DFT results

According to DFT (PBE), a neutral In-on-Sb antisite in In2Al2As3Sb (R3m) (32-atom cell, from the pure elements) (remark: doubtful: it includes the strain energy of another functional's geometry) has an E<sub>f</sub> of 0.68 eV.
According to DFT-LDA, orthorhombic Ag<sub>2</sub>S (silver(I) sulfide) (Cmcm) has a theoretical minimum direct band gap of 0.920 eV. When Ag2S (P21/c) is measured, the band gap is 1.14 eV.
At the r2SCAN meta-GGA level, the (10-10) surface of wurtzite AlAs (P63mc) (6.9 Å film) shows a surface energy γ of 0.74 J m⁻².
At the r²SCAN+SOC level, a freestanding sheet of rhombohedral GeSb<sub>2</sub>Se<sub>2</sub>Te<sub>2</sub> (R3m) (1 monolayer) (remark: doubtful) shows a conduction band minimum below the vacuum level of 4.34 eV.
According to DFT-LDA, the (11-20) surface of Hg2AsI (R3m) (8.9 Å film) has a surface energy γ of 0.18 J m⁻².
At the DFT-LDA level, Na3Ag5Se4 (P-43m) shows a maximum phonon frequency at Γ (simulation cell) of 226.8 1/cm and an alloy formation enthalpy from the Fm-3m parent compounds Na<sub>2</sub>Se and Ag<sub>2</sub>Se of -8.686 meV atom⁻¹.
At the DFT-LDA level, the (110) surface of tetragonal MoN (molybdenum mononitride) (I4/mmm) (thickness t = 8.0 Å) shows a surface energy γ of 2.24 J m⁻².
At the GW (G₀W₀@PBE) level, rhombohedral Sc<sub>2</sub>InAlO<sub>6</sub> (R3) shows a theoretical band gap of 5.38 eV.